Computed values

ωB97M-V/SMD//B3LYP-D4 gives the second intermediate in the aqueous cleavage of the Si-O bond of Si(OH)2-O in the ring Si(OH)2O(SiH2O)2 (a cluster model of strained SiO2) by HF with H3O⁺ (3 further explicit waters, etchant at 1 mol/L, its parts already together, associative path; at this point: adduct) a Si-O Wiberg bond order (bond to the leaving group) of 0.30, an intrinsic atomic orbital charge on the central Si of 1.94 e, an intrinsic atomic orbital charge on the leaving O of -0.85 e and a Si-F Wiberg bond order (new bond) of 0.55.

transition-state theory on rev-vdW-DF2//r²SCAN+rVV10 gives the reaction MoCl5 → MoCl4* + Cl* at a full inhibitor layer of trichloro(propyl)silane (bound by Si(nPr)Cl3 + H* → SiC3H7Cl2* + HCl; 2.7 per nm²), less one molecule per cell, on amorphous Al2O3 surface with an OH density of 7.2 nm⁻² (1.11 nm² cell, gas at 10 Pa) (remark: not checked against measurements; one patch of a glass that a learned potential made; the slab has a lower form; with estimated vibrations) a log10 of the rate constant of the reaction from the adsorbed state in s⁻¹ (400 °C) of 2.4.